Computed values

r²SCAN + transition-state theory with r²SCAN vibrations predicts that a silicon monovacancy (VSi) in Rh2Si (space group Pnma, no. 62) (remark: this method missed its lab check on diffusion in compounds; a lower path may exist) has a lg D of the migrating defect in the [010] direction (b axis), D in cm² s⁻¹, 300 °C of -26.3.
r²SCAN + transition-state theory with r²SCAN vibrations gives a silicon monovacancy (VSi) in Pd2Si (palladium silicide) (space group P-62m, no. 189) (remark: this method missed its lab check on diffusion in compounds; the vibrations may not be converged with the k-points; a lower path may exist; the crystal distorts easily, so it may depend on the cell; may be far off, as the crystal is nearly unstable) a base-10 logarithm of the point-defect diffusivity (cm²/s) at 300 °C for migration within the basal plane of -20.8.
r²SCAN + transition-state theory with r²SCAN vibrations gives Al_Y–V_Y defect complex in Al2Y (space group Fd-3m, no. 227) (remark: this method missed its lab check on diffusion in compounds) a log10 Dd (Dd in cm²/s, diffusivity of the defect itself, T = 300 °C) of -16.1.
RPBE + transition-state theory with r²SCAN vibrations predicts that the Si adatom on the Lu-terminated LuSi(010) surface (CrB structure) (ideal cut, lowest-energy termination) (remark: the same calculation in r2SCAN missed its lab check on pure metals' adatoms; this ideal face wouldn't be stable in equilibrium) has a log10 of the single-defect diffusivity in the [001] direction in cm² s⁻¹ at 300 °C of -11.9.
r²SCAN + transition-state theory with r²SCAN vibrations gives the Al vacancy on Al/Y-terminated D019 Al3Y(0001) (ideal cut) (remark: this method missed its lab check on pure metals' adatoms; this ideal face wouldn't be stable in equilibrium) a base-10 logarithm of the defect diffusion coefficient (cm²/s) at 300 °C of -8.7, a base-10 logarithm of the surface mass-transport coefficient δD in cm³ s⁻¹ at 100 °C, stoichiometric material of -25.5, a base-10 logarithm of the surface mass-transport coefficient δD in cm³ s⁻¹ at 300 °C, stoichiometric material of -19.8 and a base-10 logarithm of the surface mass-transport coefficient δD in cm³ s⁻¹ at 400 °C, stoichiometric material of -18.3.
r²SCAN + transition-state theory with r²SCAN vibrations gives Al_Cu–V_Cu defect complex in CuAl (space group C2/m, no. 12) (cell with β = 125°) (remark: this method missed its lab check on diffusion in compounds; a lower path may exist) a lg D of the migrating defect in the [010] direction (b axis), D in cm² s⁻¹, 300 °C of -15.8.
RPBE + transition-state theory with r²SCAN vibrations gives Y_Si–V_Si defect complex in YSi (yttrium monosilicide) (space group Cmcm, no. 63) (remark: the same calculation in r2SCAN missed its lab check on diffusion in compounds) a log₁₀ of the defect's own diffusivity parallel to a (cm²/s, not multiplied by defect concentration) at 300 °C of -28.6.
PBEsol + transition-state theory with r²SCAN vibrations gives a hafnium interstitial (Hf_i) in HfAl (space group Cmcm, no. 63) (remark: the same calculation in r2SCAN missed its lab check on diffusion in compounds; its lowest form is Hf on Al's site plus Al interstitial) a log10 of the defect diffusion coefficient along the c axis in cm²/s at 300 °C of -12.8.
RPBE + transition-state theory with r²SCAN vibrations predicts that the Si vacancy on Pt-terminated I4/mmm Pt2Si(101) (ideal cut, lowest-energy termination) (remark: the same calculation in r2SCAN missed its lab check on pure metals' adatoms; a lower path may exist; this ideal face wouldn't be stable in equilibrium) has a log₁₀(D⊥ / cm² s⁻¹) of the defect at 300 °C, perpendicular to [010] of -18.5, a log10 of the surface mass-transport diffusivity δD (cm³/s) at 100 °C across [010], stoichiometric crystal of -55.9, a log10 of the surface mass-transport diffusivity δD (cm³/s) at 300 °C across [010], stoichiometric crystal of -38.8 and a log10 of the surface mass-transport diffusivity δD (cm³/s) at 400 °C across [010], stoichiometric crystal of -34.0.
RPBE + transition-state theory with r²SCAN vibrations predicts that a nickel interstitial (Ni_i) in NiAl (nickel monoaluminide) (space group Pm-3m, no. 221) (remark: the same calculation in r2SCAN missed its lab check on diffusion in compounds) has a log10 Dd (Dd in cm²/s, diffusivity of the defect itself, T = 300 °C) of -4.5.
r²SCAN + transition-state theory with r²SCAN vibrations gives the Al vacancy on Al-terminated D023 Al3Zr(112) (ideal cut, lowest-energy termination) (remark: this method missed its lab check on pure metals' adatoms; a lower path may exist; may include the magnetism of the slab's underside) a log₁₀(D⊥ / cm² s⁻¹) of the defect at 300 °C, perpendicular to [-110] of -13.4, a log10 of the surface mass-transport diffusivity δD (cm³/s) at 100 °C across [-110], stoichiometric crystal of -44.5, a log10 of the surface mass-transport diffusivity δD (cm³/s) at 300 °C across [-110], stoichiometric crystal of -32.1 and a log10 of the surface mass-transport diffusivity δD (cm³/s) at 400 °C across [-110], stoichiometric crystal of -28.7.
PBEsol + transition-state theory with r²SCAN vibrations predicts that a silicon interstitial (Si_i) in Ti5Si3 (pentatitanium trisilicide) (space group P63/mcm, no. 193) (remark: the same calculation in r2SCAN missed its lab check on diffusion in compounds; a lower path may exist) has a base-10 logarithm of the point-defect diffusivity (cm²/s) at 300 °C for migration within the basal plane of -38.9.
r²SCAN + transition-state theory with r²SCAN vibrations gives V_Rh-V_Si divacancy in RhSi (rhodium silicide) (space group P213, no. 198) (remark: this method missed its lab check on diffusion in compounds; a lower path may exist) a log10 Dd (Dd in cm²/s, diffusivity of the defect itself, T = 300 °C) of -14.3.
r²SCAN + transition-state theory with r²SCAN vibrations gives the iridium monovacancy on the mixed iridium–silicon termination of MnP-type IrSi(010) (ideal cut) (remark: this method missed its lab check on pure metals' adatoms; the perfect crystal would probably distort at 0 K; a lower path may exist; this ideal face wouldn't be stable in equilibrium; the crystal distorts easily, so it may depend on the cell) a log10 of the single-defect diffusivity in the [100] direction in cm² s⁻¹ at 300 °C of -12.3.
PBEsol + transition-state theory with r²SCAN vibrations predicts that the Al vacancy on Al-terminated C15 Al2Sc(111) (ideal cut, lowest-energy termination) (remark: the same calculation in r2SCAN missed its lab check on pure metals' adatoms) has a base-10 logarithm of the defect diffusion coefficient (cm²/s) at 300 °C of -6.1, a base-10 logarithm of the surface mass-transport coefficient δD in cm³ s⁻¹ at 100 °C, stoichiometric material of -28.3, a base-10 logarithm of the surface mass-transport coefficient δD in cm³ s⁻¹ at 300 °C, stoichiometric material of -21.5 and a base-10 logarithm of the surface mass-transport coefficient δD in cm³ s⁻¹ at 400 °C, stoichiometric material of -19.6.
r²SCAN + transition-state theory with r²SCAN vibrations predicts that Zr vacancy in Zr2Si (space group I4/mcm) (remark: this method missed its lab check on diffusion in compounds; uses lower magnetic states in which it wasn't relaxed) has a log10 of the defect diffusion coefficient along the c axis in cm²/s at 300 °C of -17.3.
PBEsol + transition-state theory with r²SCAN vibrations gives the Rh vacancy on Al/Rh-terminated CsCl-type RhAl(110) (ideal cut) (remark: the same calculation in r2SCAN missed its lab check on pure metals' adatoms) a log10 of the single-defect diffusivity in the [001] direction in cm² s⁻¹ at 300 °C of -20.8, a log10 of the mass-transfer surface diffusivity δs·Ds in cm^3/s along [001] at 100 °C, stoichiometric composition of -52.6, a log10 of the mass-transfer surface diffusivity δs·Ds in cm^3/s along [001] at 300 °C, stoichiometric composition of -37.8 and a log10 of the mass-transfer surface diffusivity δs·Ds in cm^3/s along [001] at 400 °C, stoichiometric composition of -33.6.
PBEsol + transition-state theory with r²SCAN vibrations predicts that Al vacancy in Cu2Al3 (space group P-3m1) (remark: the same calculation in r2SCAN missed its lab check on diffusion in compounds; its lowest form is Cu vacancy plus Cu on Al's site) has a log10 of the defect diffusion coefficient along the c axis in cm²/s at 300 °C of -10.6.
r²SCAN + transition-state theory with r²SCAN vibrations gives the Al adatom on Al-terminated CsCl-type RuAl(100) (ideal cut, lowest-energy termination) (remark: this method missed its lab check on pure metals' adatoms; uses lower magnetic states in which it wasn't relaxed) a base-10 logarithm of the defect diffusion coefficient (cm²/s) at 300 °C of -6.6, a base-10 logarithm of the surface mass-transport coefficient δD in cm³ s⁻¹ at 100 °C, stoichiometric material of -44.1, a base-10 logarithm of the surface mass-transport coefficient δD in cm³ s⁻¹ at 300 °C, stoichiometric material of -31.8 and a base-10 logarithm of the surface mass-transport coefficient δD in cm³ s⁻¹ at 400 °C, stoichiometric material of -28.4.
r²SCAN + transition-state theory with r²SCAN vibrations gives the Si vacancy on Si-terminated fluorite CoSi2(311) (ideal cut, lowest-energy termination) (remark: this method missed its lab check on pure metals' adatoms; the vibrations may not be converged with the k-points; a lower path may exist; this ideal face wouldn't be stable in equilibrium) a log₁₀(D⊥ / cm² s⁻¹) of the defect at 300 °C, perpendicular to [0-11] of -12.8, a log10 of the surface mass-transport diffusivity δD (cm³/s) at 100 °C across [0-11], stoichiometric crystal of -32.5, a log10 of the surface mass-transport diffusivity δD (cm³/s) at 300 °C across [0-11], stoichiometric crystal of -24.6 and a log10 of the surface mass-transport diffusivity δD (cm³/s) at 400 °C across [0-11], stoichiometric crystal of -22.3.
r²SCAN + transition-state theory with r²SCAN vibrations gives a single Al vacancy on Al2Ca(111) (C15 phase, Ca termination) (top atoms shifted to the lowest form found in the cut's own cell) (remark: this method missed its lab check on pure metals' adatoms; uses lower magnetic states in which it wasn't relaxed; this form of the face wouldn't be stable in equilibrium) a base-10 logarithm of the defect diffusion coefficient (cm²/s) at 300 °C of -21.6, a base-10 logarithm of the surface mass-transport coefficient δD in cm³ s⁻¹ at 100 °C, stoichiometric material of -59.4, a base-10 logarithm of the surface mass-transport coefficient δD in cm³ s⁻¹ at 300 °C, stoichiometric material of -40.8 and a base-10 logarithm of the surface mass-transport coefficient δD in cm³ s⁻¹ at 400 °C, stoichiometric material of -35.7.
PBEsol + transition-state theory with r²SCAN vibrations predicts that the Al vacancy on Al/Ni-terminated D513 Ni2Al3(01-11) (ideal cut, lowest-energy termination) (remark: the same calculation in r2SCAN missed its lab check on pure metals' adatoms; its lowest form is Ni vacancy plus Ni on Al's site; a lower form of the defect may exist; this ideal face wouldn't be stable in equilibrium) has a log₁₀(D⊥ / cm² s⁻¹) of the defect at 300 °C, perpendicular to [100] of -15.9, a log10 of the surface mass-transport diffusivity δD (cm³/s) at 100 °C across [100], stoichiometric crystal of -49.6, a log10 of the surface mass-transport diffusivity δD (cm³/s) at 300 °C across [100], stoichiometric crystal of -35.2 and a log10 of the surface mass-transport diffusivity δD (cm³/s) at 400 °C across [100], stoichiometric crystal of -31.2.
RPBE + transition-state theory with r²SCAN vibrations predicts that the Ni adatom on NiSi(010) (MnP prototype, Ni/Si termination) (ideal cut) (remark: the same calculation in r2SCAN missed its lab check on pure metals' adatoms; its lowest form is Si vacancy plus Si on Ni's site plus 2 × Ni adatom; this ideal face wouldn't be stable in equilibrium) has a log10 of the single-defect diffusivity in the [100] direction in cm² s⁻¹ at 300 °C of -9.4.
PBEsol + transition-state theory with r²SCAN vibrations gives Al–vacancy pair on the V sublattice in Al3V (vanadium trialuminide) (space group I4/mmm, no. 139) (D022 structure) (remark: the same calculation in r2SCAN missed its lab check on diffusion in compounds; uses lower magnetic states in which it wasn't relaxed) a log10 of the defect diffusion coefficient along the c axis in cm²/s at 300 °C of -39.2.